[transition-state theory on optB88-vdW//r²SCAN+rVV10] pristine Cu(111), (cyclopentadienyl)tris(dimethylamido)hafnium adsorbed on a full inhibitor layer of methanesulfonic acid (bound by MeSO3H → CH3SO3* + ½ H2; 5.4 per nm²), less one molecule per cell,, in-plane cell area 1.48 nm², pressure of the gas 10 Pa (remark: not checked against measurements; the reference layer relaxed to a lower form; with estimated vibrations): log10 of the equilibrium fractional coverage by the intact molecule, ignoring reactions (250 °C) = -6.0
[transition-state theory on HSE06-D3(BJ)//r²SCAN+rVV10] amorphous SiO2 with 4.1 OH per nm², tetrakis(dimethylamido)hafnium adsorbed on a full inhibitor layer of pivalic acid (bound by tBuCOOH + OH* → C5H9O2* + H2O; 2.8 per nm²), less one molecule per cell,, 1.45 nm² cell, gas at 10 Pa (remark: not checked against measurements; one patch of a glass that a learned potential made; the slab has a lower form; with estimated vibrations): log10 of the equilibrium fractional coverage by the intact molecule, ignoring reactions (250 °C) = -6.4
[transition-state theory on optB88-vdW//r²SCAN+rVV10] NH/TiN(111) (1 ML, adsorbed at the next-layer N sites), HfCl4 adsorbed, in-plane cell area 0.93 nm², pressure of the gas 10 Pa (remark: not checked against measurements): log10 of the equilibrium fractional coverage by the intact molecule, ignoring reactions (250 °C) = -0.9
[transition-state theory on r²SCAN+rVV10] pristine Ru(0001), tricarbonyl(trimethylenemethane)ruthenium adsorbed on a full inhibitor layer of pentanenitrile (bound by BuCN → C5H8N* + ½ H2; 2.5 per nm²), in-plane cell area 1.57 nm², pressure of the gas 10 Pa (remark: not checked against measurements; with estimated vibrations): log10 of the equilibrium fractional coverage by the intact molecule, ignoring reactions (250 °C) = -7.5
[transition-state theory on r²SCAN+rVV10] bare W(110), Mo(C6H6)2 adsorbed on a full inhibitor layer of aniline (bound by aniline → C6H6N* + ½ H2; 2.0 per nm²), less one molecule per cell,, 1.48 nm² cell, gas at 10 Pa (remark: not checked against measurements; a structure isn't fully relaxed; with estimated vibrations): log10 of the equilibrium fractional coverage by the intact molecule, ignoring reactions (250 °C) = 0.0
[transition-state theory on r²SCAN+rVV10] pristine Mo(110), TaCl5 adsorbed on a full inhibitor layer of butanethiol (bound by BuSH → C4H9S* + ½ H2; 5.9 per nm²), less one molecule per cell,, in-plane cell area 1.54 nm², pressure of the gas 10 Pa (remark: not checked against measurements; the adsorbed precursor is ionized, so this holds only at about one per cell; with estimated vibrations): log10 of the equilibrium fractional coverage by the intact molecule, ignoring reactions (400 °C) = -8.0
[transition-state theory on ωB97M-V//r²SCAN+rVV10] amorphous MoO3 with 4.1 OH/nm² (model of the native oxide on Mo), trimethoxy(propyl)silane adsorbed, in-plane cell area 1.46 nm², pressure of the gas 10 Pa (remark: not checked against measurements; one patch of a glass that a learned potential made): log10 of the equilibrium fractional coverage by the intact molecule, ignoring reactions (250 °C) = -6.3
[transition-state theory on optB88-vdW//r²SCAN+rVV10] amorphous Al2O3 with 7.2 OH per nm², Mo(C6H6)2 adsorbed on a full inhibitor layer of (dimethylamino)trimethylsilane (bound by SiMe3(NMe2) + H* → SiC3H9* + C2H7N; 2.7 per nm²), less one molecule per cell,, 1.11 nm² cell, gas at 10 Pa (remark: not checked against measurements; a structure isn't fully relaxed; one patch of a glass that a learned potential made; the slab has a lower form; with estimated vibrations): log10 of the equilibrium fractional coverage by the intact molecule, ignoring reactions (250 °C) = -2.0
[transition-state theory on ωB97M-V//r²SCAN+rVV10] non-crystalline TiO2 with 4.1 surface OH groups per square nanometer, MoO2Cl2 adsorbed on a full inhibitor layer of butylphosphonic acid (bound by BuPO3H2 + OH* → PC4H10O3* + H2O; 3.4 per nm²), less one molecule per cell,, in-plane cell area 1.46 nm², pressure of the gas 10 Pa (remark: not checked against measurements; one patch of a glass that a learned potential made; the reference layer relaxed to a lower form; with estimated vibrations): log10 of the equilibrium fractional coverage by the intact molecule, ignoring reactions (400 °C) = -7.7
[transition-state theory on optB88-vdW//r²SCAN+rVV10] non-crystalline HfO2 with 6.7 surface OH groups per square nanometer, methoxo(methyl)bis(methylcyclopentadienyl)hafnium adsorbed on a full inhibitor layer of acetic acid (bound by AcOH + OH* → C2H3O2* + H2O; 6.7 per nm²), less one molecule per cell,, in-plane cell area 1.19 nm², pressure of the gas 10 Pa (remark: not checked against measurements; one patch of a glass that a learned potential made; with estimated vibrations): log10 of the equilibrium fractional coverage by the intact molecule, ignoring reactions (250 °C) = -5.8
[transition-state theory on optB88-vdW//r²SCAN+rVV10] Cu2O(100) model of the Cu native oxide, with 5.6 bridging OH sites per nm², (1,3-cyclohexadiene)(p-cymene)ruthenium adsorbed, in-plane cell area 1.43 nm², pressure of the gas 10 Pa (remark: not checked against measurements; crowded by its periodic images): log10 of the equilibrium fractional coverage by the intact molecule, ignoring reactions (250 °C) = -2.2
[transition-state theory on ωB97M-V//r²SCAN+rVV10] amorphous Si3N4 surface with 4.3 NH2 nm⁻² and 4.3 NH nm⁻², tricarbonyl(1,3-cyclohexadiene)ruthenium adsorbed, in-plane cell area 1.16 nm², pressure of the gas 10 Pa (remark: not checked against measurements; one patch of a glass that a learned potential made; the slab has a lower form): log10 of the equilibrium fractional coverage by the intact molecule, ignoring reactions (250 °C) = -6.3
[transition-state theory on rev-vdW-DF2//r²SCAN+rVV10] Si0.5Ge0.5(100), with OH on each dimer's Si and H on its Ge, on alternate sides of the row, (dimethylamino)trimethylsilane adsorbed, in-plane cell area 1.22 nm², pressure of the gas 10 Pa (remark: not checked against measurements; one random arrangement of the alloy): log10 of the equilibrium fractional coverage by the intact molecule, ignoring reactions (250 °C) = -6.6
[transition-state theory on ωB97M-V//r²SCAN+rVV10] (0001) face of 4H-SiC with a single hydrogen atom on every outermost silicon, bis(cyclopentadienyl)ruthenium adsorbed, in-plane cell area 0.98 nm², pressure of the gas 10 Pa (remark: not checked against measurements; on the hexagonally stacked one of this polytype's two terraces): log10 of the equilibrium fractional coverage by the intact molecule, ignoring reactions (250 °C) = -8.0
[transition-state theory on rev-vdW-DF2//r²SCAN+rVV10] pristine Pt(111), tetrakis(dimethylamido)hafnium adsorbed on a full inhibitor layer of ethanol (bound by EtOH → C2H5O* + ½ H2; 4.2 per nm²), in-plane cell area 1.67 nm², pressure of the gas 10 Pa (remark: not checked against measurements; the reference layer relaxed to a lower form; with estimated vibrations): log10 of the equilibrium fractional coverage by the intact molecule, ignoring reactions (250 °C) = -15.8
[transition-state theory on optB88-vdW//r²SCAN+rVV10] bare WC(0001), ending in W, bis(ethylcyclopentadienyl)ruthenium adsorbed on a full inhibitor layer of aniline (bound by aniline → C6H6N* + ½ H2; 3.4 per nm²), 0.88 nm² cell, gas at 10 Pa (remark: not checked against measurements; crowded by its periodic images; with estimated vibrations): log10 of the equilibrium fractional coverage by the intact molecule, ignoring reactions (250 °C) = -2.8